First-principles data

MgLi₂SiS₄ (I4̄2m) was studied in PET-MAD-S 1.6 (machine-learned potential), where its average volume per atom equals 20.0 Å^3/atom.